When In6AuNiPt4La6 (P-62m) is calculated with PET-OMat-S (machine-learned potential), the Debye temperature from elastic constants is 210.8 K.